Within r2SCAN+rVV10, a free-standing ZrO2 slab (parent phase: monoclinic P21/c, orientation: (-111), cation layers: 6) (bare, doped with 1 Nb for Zr and 1 N for O per 44 Å² cell, dopants in the outermost cation layer) (remark: not checked against measurements) is found to have a shortest Nb–N distance of 1.89 angstrom and an average change in the vectors between bonded atoms far from any dopant of 0.01 angstrom.